Computed values

formula & symmetry & case & functional & remark & result \\
\hline
IrNb3Te6 & P6322 & - & r²SCAN & - & EFG V$_{zz}$ (Ir) -6.22 ×10²¹ V/m²; η$_{Q}$(Ir) 0.00; magnitude of e²qQ/h at the Ir site 123 MHz; max. NQR freq. (Ir) 61.4 MHz \\
monoclinic RbPO$_{3}$ & P2$_{1}$/c & holes & r²SCAN with spin–orbit coupling & The holes are so heavy that they may hop rather than move in bands, which the calculation assumes & maximum power factor divided by relaxation time at 300 K 5.6 ×10¹⁰ W/(m K² s) \\